[r2SCAN ΔSCF on r2SCAN+rVV10 geometries] surface-hydroxylated m-HfO2(-111) (2.3 OH_t and 2.3 OH_br per nm²), surface O atom (bonded to H and 3 Hf; donating an H bond to Cl; 1.1 Å below the adsorbate-free surface's top heavy atom) beside reacted Si(nPr)Cl3 (split into C3H7Cl2Si (on Hf and O) and Cl (on Hf)), adsorption density 0.76 nm⁻² (remark: its lab check passed, but had no case like this; other products may be lower): binding energy Eb of the oxygen 1s level with respect to the vacuum level of the surface without adsorbates (calibrated to one measured line) = 536.89 eV, ΔEB(O 1s) relative to the substrate line = 1.69 eV, O 1s CLS in the initial-state approximation, relative to the substrate peak = 0.85 eV, core-hole screening contribution to the O 1s BE shift relative to the substrate signal = 0.84 eV
[r2SCAN ΔSCF on r2SCAN+rVV10 geometries] α-SiO2(0001) (quartz) with 9.7 geminal Si–OH groups per nm², O atom (bonded to Mo) of intact adsorbed MoOCl4, adsorption density 0.70 nm⁻² (remark: its lab check passed, but had no case like this; less sure, as electrons probably drifted into a level that the hole pulls down): binding energy Eb of the oxygen 1s level with respect to the vacuum level of the surface without adsorbates (calibrated to one measured line) = 538.12 eV, ΔEB(O 1s) relative to the substrate line = 0.11 eV, core-hole screening contribution to the O 1s BE shift relative to the substrate signal = -1.75 eV
[PBEsol ΔSCF on r2SCAN+rVV10 geometries] hydroxylated wurtzite ZnO(0001) with a bridging OH density of 5.6 × 10¹⁴ cm⁻², surface O atom (bonded to Zn, and to Si of the adsorbate; accepting an H bond from O; 0.7 Å above the adsorbate-free surface's top heavy atom) beside reacted SiMe3Cl (split into C3H9Si (on O) and Cl (on Zn)), adsorption density 0.92 nm⁻² (remark: its lab check passed, but had no case like this; the slab has an unscreened polarization field; the slab's own field lowers the top's lines by roughly 0.2 eV against the substrate's; other products may be lower): binding energy Eb of the oxygen 1s level with respect to the vacuum level of the surface without adsorbates (calibrated to one measured line) = 533.46 eV, ΔEB(O 1s) relative to the substrate line = -0.06 eV
[PBEsol ΔSCF on r2SCAN+rVV10 geometries] half-monolayer (2×1) phase of O in triply coordinated sites on Mo(110), O atom (bonded to H, and to 3 Mo of the surface) of intact adsorbed OH, adsorption density 0.89 nm⁻²: EB(O 1s) (EF = 0, calibrated to one experimental line) = 532.25 eV
[RPBE ΔSCF on r2SCAN+rVV10 geometries] Ru(0001), with a quarter layer of O in hcp hollows (2×2), surface O atom (bonded to Ru, and to 2 Si of the adsorbate; 1.1 Å above the adsorbate-free surface's top heavy atom) beside reacted Si2H6 (split into 2 × SiH2 (on O and Ru) and 2 × H (on Ru)), coverage 0.99 per nm² (remark: its lab check passed, but had no case like this; other products may be lower): EB(O 1s) (EF = 0, calibrated to one experimental line) = 531.08 eV
[r2SCAN ΔSCF on r2SCAN+rVV10 geometries] (111) surface of iridium with 25% of its fcc hollows occupied by oxygen in a 2×2 superstructure, surface O atom (bonded to Ir, and to C of the adsorbate; 0.9 Å above the adsorbate-free surface's top heavy atom) beside reacted HCHO (split into CHO (on Ir and O) and H (on Ir)), adsorption density 0.98 nm⁻² (remark: other products may be lower): EB(O 1s) (EF = 0, calibrated to one experimental line) = 531.36 eV
[r2SCAN ΔSCF on r2SCAN+rVV10 geometries] (2×1)-reconstructed Si(100) surface with one Si–OH and one Si–H per dimer, all Si–OH on the same side of the row, O atom (in C3H6O2; bonded to C, and to Si of the surface) of reacted EtCOOH (inserted into a surface Si-Si bond), adsorption density 0.85 nm⁻² (remark: other products may be lower): binding energy Eb of the oxygen 1s level with respect to the vacuum level of the surface without adsorbates (calibrated to one measured line) = 536.35 eV
[r2SCAN ΔSCF on r2SCAN+rVV10 geometries] clean m-ZrO2(-111), surface O atom (bonded to 2 Zr, and to C of the adsorbate; 0.1 Å above the adsorbate-free surface's top heavy atom) beside intact adsorbed hexafluoroacetylacetone (enol), adsorption density 0.75 nm⁻² (remark: its lab check passed, but had no case like this; at best metastable, as a reacted form is lower): binding energy Eb of the oxygen 1s level with respect to the vacuum level of the surface without adsorbates (calibrated to one measured line) = 536.58 eV, ΔEB(O 1s) relative to the substrate line = 1.43 eV, O 1s CLS in the initial-state approximation, relative to the substrate peak = 0.63 eV, core-hole screening contribution to the O 1s BE shift relative to the substrate signal = 0.80 eV
[HSE06 ΔSCF on r2SCAN+rVV10 geometries] OH-terminated amorphous Al2O3 (7.2 OH nm⁻²), surface O atom (bonded to 3 Al; accepting an H bond from O; 2.9 Å below the adsorbate-free surface's top heavy atom) beside reacted CF3COOH (split into C2F3O2 (on Al) and H (on O)), adsorption density 0.90 nm⁻² (remark: its lab check passed, but had no case like this; one small patch, and a learned potential made the glass; the surface is metastable, as it has a lower form; other products may be lower): binding energy Eb of the oxygen 1s level with respect to the vacuum level of the surface without adsorbates (calibrated to one measured line) = 536.24 eV, ΔEB(O 1s) relative to the substrate line = 0.25 eV
[r2SCAN ΔSCF on r2SCAN+rVV10 geometries] gaseous tetrakis(tert-butoxo)tin (Sn(OtBu)4), O atom (bonded to C and Sn; one of 4 alike), isolated molecular species: binding energy Eb of the oxygen 1s level with respect to the vacuum level on a scale anchored to one measured peak = 536.43 eV, shift in O 1s core ionisation energy relative to oxygen attached to 2 H in H2O gas = -3.47 eV, initial-state contribution to the O 1s core-level shift relative to O bonded to 2 H in gas-phase H2O = -0.55 eV, screening contribution to the O 1s binding energy shift with respect to O bound to 2 H atoms in gaseous H2O = -2.92 eV
[HSE06 ΔSCF on r2SCAN+rVV10 geometries] pristine (101) facet of anatase TiO2, surface O atom (bonded to 3 Ti; 2.4 Å below the surface's top heavy atom; one of 6 alike): binding energy Eb of the oxygen 1s level with respect to the vacuum level on a scale anchored to one measured peak = 536.25 eV, ΔEB(O 1s) relative to the substrate line = 0.61 eV
[HSE06 ΔSCF on r2SCAN+rVV10 geometries] OH-terminated amorphous InGaZnO4 (6.9 OH nm⁻²), O atom (bonded to C, and to Ga of the surface; accepting an H bond from O) of intact adsorbed hexafluoroacetylacetone (enol), adsorption density 0.86 nm⁻² (remark: its lab check passed, but had no case like this; one small patch, and a learned potential made the glass; the surface is metastable, as it has a lower form; at best metastable, as a reacted form is lower; a bond of the surface opens): binding energy Eb of the oxygen 1s level with respect to the vacuum level of the surface without adsorbates (calibrated to one measured line) = 536.91 eV, ΔEB(O 1s) relative to the substrate line = 2.37 eV